According to HSE06 hybrid DFT, calcium substituting for hafnium in monoclinic HfO₂ (total spin moment of 0 μB in the 0 charge state and 1 μB in the -1 charge state, with a metastable structure in the -1 charge state) (remark: one charge is never the lowest (negative U); the carrier changes its orbital on the way; one vibration describes it poorly; the host also self-traps holes; from an extrapolated curve; such barriers missed their lab check, and real ones can be far lower) has a non-radiative hole-capture barrier by Marcus theory, starting from charge state -1 of 0.27 eV.